Calculated properties

r2SCAN-D4/SMD//B3LYP-D4 run on H3PO4-mediated aqueous-phase hydrolysis of the Si–N linkage in SiH-NH at one vertex of a cage-like silicon nitride cluster, Si4(NH)6, carrying H at its other vertices, microsolvated by 3 extra waters, 1 mol/L etchant, associative route (remark: this method missed its lab check; no saddle was found, so a constrained structure stands in for it) finished: Gibbs energy of the first transition state relative to the separated reactants (Si-O forms, 25 °C) = 10.7 kJ/mol
r2SCAN-D4/SMD//B3LYP-D4 run on aqueous cleavage of the Si-O bond of SiF2-O in the ring SiF2O(SiH2O)2 (a cluster model of strained SiO2) by acid hydrolysis with H3O⁺, microsolvated by 3 extra waters, 1 mol/L etchant, associative route (remark: this method missed its lab check; in ωB97M-V/SMD it lies below a neighboring minimum, so is no barrier from that side; probably too high, as the hydronium must stay beside the bond) finished: Gibbs energy of the first transition state relative to the separated reactants (Si-O forms, 25 °C) = 67.1 kJ/mol, Gibbs energy of the third transition state relative to the separated reactants (Si-O breaks and H transfer, 25 °C) = 60.8 kJ/mol
LC-ωPBE-D3(BJ)/SMD//B3LYP-D4 run on the aqueous cleavage of the Ge-Ge bond of GeH2F-GeH3 (a cluster model of germanium) by water, 3 further explicit waters, in pure water, associative path (remark: this method missed its lab check; in ωB97M-V/SMD it lies below a neighboring minimum, so is no barrier from that side) finished: Gibbs energy of the first transition state relative to the separated reactants (Ge-O forms and 2 H transfers, 25 °C) = 82.9 kJ/mol, Gibbs energy of the third transition state relative to the separated reactants (H transfer, 25 °C) = 143.9 kJ/mol
PBE0-D3(BJ)/SMD//B3LYP-D4 run on aqueous Si-Si bond oxidation reaction Si(OH)2F-SiH3 + H2O2 (cluster model of silicon), 3 extra explicit H2O, [etchant] = 1 M, multistep oxidation pathway (remark: this method missed its lab check; in ωB97M-V/SMD it lies below a neighboring minimum, so is no barrier from that side) finished: Gibbs energy of the first transition state relative to the separated reactants (Si-O forms and H transfer, 25 °C) = 44.2 kJ/mol
PBE0-D3(BJ)/SMD//B3LYP-D4 run on aqueous Si-Ge scission with HF as the etching species (SiHF2-GeH3 cluster for SiGe), microsolvated by 3 extra waters, 1 mol/L etchant, associative route (remark: this method missed its lab check; in ωB97M-V/SMD it lies below a neighboring minimum, so is no barrier from that side) finished: Gibbs energy of the first transition state relative to the separated reactants (Si-F forms and H transfer, 25 °C) = 28.0 kJ/mol
ωB97M-V/SMD//B3LYP-D4 run on the aqueous cleavage of the Si-O bond of Si(CH3)2(OH)-OSi(OH)3 (a cluster model of a low-k organosilicate) by water (helped by H3PO4), 3 further explicit waters, etchant at 1 mol/L, associative path (remark: this method missed its lab check; in ωB97M-V/SMD it lies below a neighboring minimum, so is no barrier from that side) finished: Gibbs energy of the first transition state relative to the separated reactants (Si-O forms and H transfer, 25 °C) = 98.6 kJ/mol, Gibbs energy of the second transition state relative to the separated reactants (Si-O breaks and H transfer, 25 °C) = 100.1 kJ/mol
ωB97M-V/SMD//B3LYP-D4 run on aqueous oxidation of the Si-Si bond of Si(OSiH3)(SiH3)2-SiH3 (a cluster model of silicon under its native oxide) by peracetic acid, 3 extra explicit H2O, [etchant] = 1 M, multistep oxidation pathway (remark: this method missed its lab check; in ωB97M-V/SMD it lies below a neighboring minimum, so is no barrier from that side) finished: Gibbs energy of the first transition state relative to the separated reactants (Si-O forms and 2 H transfers, 25 °C) = 68.9 kJ/mol
LC-ωPBE-D3(BJ)/SMD//B3LYP-D4 run on aqueous oxidation of the Si-H bond of Si(AsH2)(SiH3)(OH)-H (a cluster model of silicon with arsenic) by H2O2, 3 extra explicit H2O, [etchant] = 1 M, multistep oxidation pathway (remark: this method missed its lab check; in ωB97M-V/SMD it lies below a neighboring minimum, so is no barrier from that side) finished: Gibbs energy of the first transition state relative to the separated reactants (Si-O forms and H transfer, 25 °C) = 68.2 kJ/mol
ωB97M-V/C-PCM//B3LYP-D4 run on Si–Ge bond oxidation by aqueous HO2⁻ in the Si(OSiH3)3-GeH3 cluster model of native-oxide-covered SiGe, 3 extra explicit H2O, [etchant] = 1 M, multistep oxidation pathway (remark: this method missed its lab check; no saddle was found, so a constrained structure stands in for it) finished: Gibbs energy of the first transition state relative to the separated reactants (Si-O forms, 25 °C) = 33.8 kJ/mol
PBE0-D3(BJ)/SMD//B3LYP-D4 run on aqueous cleavage of the Si-F bond of Si(OSiH3)3-F (a cluster model of fluorinated SiO2) by OH⁻, microsolvated by 3 extra waters, 1 mol/L etchant, associative route (remark: this method missed its lab check; no saddle was found, so a constrained structure stands in for it) finished: Gibbs energy of the first transition state relative to the separated reactants (Si-O forms, 25 °C) = 47.6 kJ/mol
ωB97M-V/SMD//B3LYP-D4 run on aqueous cleavage of the Si-Si bond of SiF-Si under the dimer of a nine-atom cage cut from Si(100) and capped with H (a cluster model of silicon) by F⁻, microsolvated by 3 extra waters, 1 mol/L etchant, associative route (remark: this method missed its lab check; in ωB97M-V/SMD it lies below a neighboring minimum, so is no barrier from that side) finished: Gibbs energy of the first transition state relative to the separated reactants (Si-F forms, 25 °C) = 23.3 kJ/mol
LC-ωPBE-D3(BJ)/SMD//B3LYP-D4 run on hydrolytic cleavage of the silicon–oxygen bond of the SiO2 model compound Si(OH)3-OSi(OH)3 by H2O in an aqueous medium, neat H₂O, associative path, 4 added explicit H₂O (remark: this method missed its lab check; in ωB97M-V/SMD it lies below a neighboring minimum, so is no barrier from that side) finished: Gibbs energy of the first transition state relative to the separated reactants (Si-O forms and 2 H transfers, 25 °C) = 72.7 kJ/mol, Gibbs energy of the second transition state relative to the separated reactants (Si-O breaks and H transfer, 25 °C) = 74.3 kJ/mol
LC-ωPBE-D3(BJ)/SMD//B3LYP-D4 run on Si(CH3)3-OSi(OH)3 (a model compound for silanized oxides or low-k films) undergoing Si–O cleavage by HF2⁻ in aqueous medium, microsolvated by 3 extra waters, 1 mol/L etchant, associative route (remark: this method missed its lab check; in ωB97M-V/SMD it lies below a neighboring minimum, so is no barrier from that side) finished: Gibbs energy of the first transition state relative to the separated reactants (Si-F forms and 2 H transfers, 25 °C) = 91.8 kJ/mol, Gibbs energy of the second transition state relative to the separated reactants (Si-O breaks and H transfer, 25 °C) = 80.9 kJ/mol
ωB97M-V/SMD//B3LYP-D4 run on Si–H bond cleavage in Si(OH)F2-H by HF2⁻ in aqueous solution, microsolvated by 3 extra waters, 1 mol/L etchant, associative route (remark: this method missed its lab check; in ωB97M-V/SMD it lies below a neighboring minimum, so is no barrier from that side) finished: Gibbs energy of the first transition state relative to the separated reactants (Si-F forms, 25 °C) = 16.1 kJ/mol
PBE0-D3(BJ)/SMD//B3LYP-D4 run on reaction of H2O2 with SiH2-Si in aqueous solution (Si-Si bond oxidation, (100)-like edge of a Si10 cage cluster capped with H), 3 extra explicit H2O, [etchant] = 1 M, multistep oxidation pathway (remark: this method missed its lab check; in ωB97M-V/SMD it lies below a neighboring minimum, so is no barrier from that side) finished: Gibbs energy of the first transition state relative to the separated reactants (Si-O forms and 2 H transfers, 25 °C) = 96.4 kJ/mol
ωB97M-V/SMD//B3LYP-D4 run on reaction of aqueous OH⁻ with Si(SiH3)3-F (a cluster model of Si after halogen etching) that breaks the Si-F bond, microsolvated by 2 extra waters, 1 mol/L etchant, associative route (remark: this method missed its lab check; no saddle was found, so a constrained structure stands in for it; in ωB97M-V/SMD it lies below a neighboring minimum, so is no barrier from that side) finished: Gibbs energy of the first transition state relative to the separated reactants (Si-O forms and H transfer, 25 °C) = 32.4 kJ/mol
PBE0-D3(BJ)/SMD//B3LYP-D4 run on aqueous-phase hydrolysis of the Si-O linkage by H3O⁺ in the Si(OSiH3)3-OH cluster representing SiO2, microsolvated by 3 extra waters, 1 mol/L etchant, associative route (remark: this method missed its lab check; in ωB97M-V/SMD it lies below a neighboring minimum, so is no barrier from that side; probably too high, as the hydronium must stay beside the bond) finished: Gibbs energy of the first transition state relative to the separated reactants (Si-O forms, 25 °C) = 76.2 kJ/mol
r2SCAN-D4/SMD//B3LYP-D4 run on aqueous cleavage of the Si-N bond of Si(SiH3)(NH2)2-NHSiH3 (a cluster model of silicon-rich nitride) by HF, microsolvated by 3 extra waters, 1 mol/L etchant, associative route (remark: this method missed its lab check; in ωB97M-V/SMD it lies below a neighboring minimum, so is no barrier from that side) finished: Gibbs energy of the first transition state relative to the separated reactants (Si-F forms, 25 °C) = 5.3 kJ/mol, Gibbs energy of the second transition state relative to the separated reactants (2 H transfers, 25 °C) = -18.1 kJ/mol, Gibbs energy of the fourth transition state relative to the separated reactants (H transfer, 25 °C) = -32.9 kJ/mol, Gibbs energy of the sixth transition state relative to the separated reactants (Si-N breaks, 25 °C) = -20.3 kJ/mol
ωB97M-V/C-PCM//B3LYP-D4 run on cleavage of the Si–O bond by aqueous OH⁻ in the SiF3-OSiH3 cluster model of SiO2, microsolvated by 3 extra waters, 1 mol/L etchant, associative route (remark: this method missed its lab check; no saddle was found, so a constrained structure stands in for it; in ωB97M-V/SMD it lies below a neighboring minimum, so is no barrier from that side) finished: Gibbs energy of the first transition state relative to the separated reactants (Si-O forms and H transfer, 25 °C) = 37.7 kJ/mol
DLPNO-CCSD(T)/CBS//B3LYP-D4 plus ωB97M-V/SMD solvation run on the aqueous cleavage of the Si-H bond of Si(SiH3)(CH3)(OH)-H (a cluster model of silicon with carbon) by water, 3 further explicit waters, in pure water, associative path (remark: this method missed its lab check; in ωB97M-V/SMD it lies below a neighboring minimum, so is no barrier from that side) finished: Gibbs energy of the first transition state relative to the separated reactants (Si-O forms and H transfer, 25 °C) = 116.4 kJ/mol